Simulation summary

## silica (SiO2) [P41212], α-cristobalite type, uniaxial-stress tension in the [110] direction, remaining stresses relaxed
r2SCAN results
remark: the structure may change to another form before the highest stress; past the first instability in r2SCAN
separation of the silicon–oxygen neighbours most extended by the load at 22.5% applied tensile strain: 1.633 Å
separation of the silicon–oxygen neighbours most extended by the load at 25% applied tensile strain: 1.640 Å
separation of the silicon–oxygen neighbours most extended by the load at 27.5% applied tensile strain: 1.649 Å
separation of the silicon–oxygen neighbours most extended by the load at 30% applied tensile strain: 1.657 Å
separation of the silicon–oxygen neighbours most extended by the load at 32.5% applied tensile strain: 1.666 Å
separation of the silicon–oxygen neighbours most extended by the load at 35% applied tensile strain: 1.677 Å